{"compound": "MgZrAl", "space_group": "P-62m", "method": "PBEsol", "mean density of states in a window of roughly ±0.4 eV centred on EF [states/eV per atom]": 0.580}
{"compound": "Ca₃Ni₆Cu₂Al", "space_group": "C2/m", "system": "neutral Ca-site vacancy (16-fold site), 36-atom cell", "method": "HSE12", "mean density of states in a window of roughly ±0.4 eV centred on EF [states/eV per atom]": 0.292}
{"compound": "barium nickelate", "space_group": "P6₃mc", "system": "Zr incorporated on the Ba sublattice, 1 in 6", "method": "PBEsol+SOC", "total magnetization of the cell [μ_B]": 2.001, "maximum site-projected spin moment [μ_B]": 0.456, "maximum absolute site-resolved orbital moment m_orb [μ_B]": 0.034}
{"compound": "Ru₄Zn₂SnGe", "space_group": "P4/mmm", "system": "neutral Zn-site vacancy (14-fold site), 32-atom cell, from the pure elements", "method": "r²SCAN+SOC", "remark": "doubtful: it includes the strain energy of another functional's geometry", "E_form [eV]": 1.95}
{"compound": "MgInVCl₆", "space_group": "P312", "method": "r²SCAN+rVV10", "mean density of states in a window of roughly ±0.2 eV centred on EF [states/eV per atom]": 0.344, "near-EF spin polarization [%]": 71.72}
{"compound": "Ba₂SH₂", "space_group": "P-3m1", "system": "Sb incorporated on the S sublattice, 1 in 6", "method": "MACE-MPA-0 (machine-learned potential)", "ΔE_sub [eV]": 2.96}
{"compound": "ZrSiO4", "space_group": "I41/amd", "system": "Ag substituting for Si, 1 in 6", "method": "TM", "total magnetization of the cell [μ_B]": 1, "maximum site-projected spin moment [μ_B]": 0.283}
{"compound": "NbW₂ReSe₈", "space_group": "Imm2", "system": "neutral F interstitial defect, 24-atom cell, from the pure elements", "method": "rVV10", "E_form [eV]": -0.43}